- Ge, F–O defect pair (F_i–O_i), at the measured lattice, charge -1, Cs symmetry, atom: the defect's O, with 2 Ge as neighbours: r²SCAN (remark: the cell may be too small) angle between two O–Ge bonds at the central oxygen atom 130 degrees